compound	case	theory	remark	result
CH2NCCH on θ-CuAl2(101), Al/Cu termination	-	RPBE//rev-vdW-DF2	the same calculation in rev-vdW-DF2 missed its lab check	adsorption energy (negative if bound) -1.64 eV; formation energy (against CH4(g), NH3(g) and H2(g)) 5.83 eV
CH3 adsorbate on Ru(10-15) predosed with 2.2 tmm per square nanometre	1.35 nm² cell, tmm: trimethylenemethane	RPBE//rev-vdW-DF2	the same calculation in rev-vdW-DF2 missed its lab check on clean surfaces; the layer rearranges into a lower form than its reference; the layer has a lower arrangement that the search missed; the search may have missed a lower arrangement of the layer	adsorption energy (negative if bound) -1.86 eV; change in adsorption energy from the clean surface (positive if weaker) 0.25 eV
IrF5 adsorbed on Ir(100)	-	rev-vdW-DF2	this method missed its lab check	adsorption energy (negative if bound) -4.16 eV; formation energy (against Ir(s), HF(g) and H2(g)) 2.17 eV